First-principles data

| Compound | Space group | Method | Result |
|---|---|---|---|
| ZrSn | Cmcm | r²SCAN | computed band gap 0.00 eV |
| Ge3Se4Sn | P3m1, no. 156 | DFT-LDA | volume 24.7 Å³/atom |